DFT results

- elemental silicon, complex formed by a substitutional Zn atom and an interstitial Co atom (Zn_{Si}–Co_{i}), charge 0, spin 1/2, about Cs symmetry, nucleus: Co with 1 Zn at 2.40 Å and 9 Si at 2.46 to 2.84 Å, part of the defect and with the most spin: HSE06 (remark: transition-metal guests' couplings missed their lab check; the ground state is unsure; may be spin-contaminated; the orbital term is left out, and may be large) ⁵⁹Co principal hyperfine coupling constant (smallest in magnitude) -166 MHz, cobalt-59 hyperfine coupling tensor eigenvalue with the second-largest absolute value -170 MHz, ⁵⁹Co principal hyperfine coupling constant of largest magnitude -237 MHz, core spin-polarization correction to the ⁵⁹Co isotropic hyperfine parameter a_iso -435 MHz